Simulation summary

SnCdAg₂S₃Se (Cm)
functional: mBJ
photon energy at which the absorption coefficient reaches 10 μm⁻¹: 2.522 eV
R at 589 nm: 19.77 %
real refractive index (589 nm): 2.570
k at 589 nm: 0.261
real refractive index (193 nm): 2.346
k at 193 nm: 1.290

Sn₃Rh₄Y₂Mg₂Si (Cm)
functional: DFT (r2SCAN)
mean interatomic distance between tin and its 4 nearest neighbouring atoms: 2.681 Å
mean interatomic distance between silicon and its 4 nearest neighbouring atoms: 2.454 Å

CrNb₃ (Fm-3m)
functional: DFT-LDA
DOS within ~0.4 eV of E_F: 1.330 states/eV per atom

TiNi3Al4 (I4/mmm), (100) surface, 3.9 Å film
functional: HSEsol
remark: doubtful: it includes the strain energy of another functional's geometry
surface energy per unit area: 1.89 J m⁻²

TiBr₂I (Cmcm)
functional: rev-vdW-DF2
remark: doubtful: the cell's symmetry or starting geometry may have kept it from a lower structure
calculated band gap E_g: 0.00 eV

La3Pd2Si2N3 (I4/mmm)
functional: hybrid DFT (HSE06)
DOS within ~0.4 eV of E_F: 0.275 states/eV per atom

Ga₃In₅P₆Sb₂ (Fmm2), neutral vacancy on the Sb sublattice (V_{Sb}), supercell size: 32 atoms
functional: hybrid DFT (HSE06)
calculated electronic gap between occupied and empty levels: 0.000 eV

Mn₈WNb₃ (P3m1), Cu atom occupying a Mn lattice site (Cu_{Mn}) (site 2 of 4), site fraction 1/24
functional: hybrid DFT (HSE06)
remark: doubtful: the cells may differ in a second way, such as a distortion that only some of them made, so their differences needn't come from the stated change
ΔE_sub: -1.81 eV

TlKCl₂ (R-3m), neutral H interstitial (Hᵢ), supercell size: 28 atoms
functional: DD-PBE0
calculated maximum bandgap in the neighbourhood of the Fermi energy: 4.436 eV
calculated electronic gap between occupied and empty levels: 4.436 eV
cell spin magnetic moment: 1 μB

Zn₄Sc₅La(110) (P4/mmm), 4.7 Å slab
functional: DFT (r2SCAN)
⟨d_NN⟩: 2.807 Å
slab thickness between the outermost nuclei: 2.460 Å
min. internuclear distance: 2.730 Å

V₃B₂(101) (P4/mbm), 6.6 Å slab
functional: DFT (PBEsol)
surface energy per unit area: 4.19 J m⁻²

Ba4PBr5 (Immm)
functional: optB88-vdW
calculated band gap E_g: 1.79 eV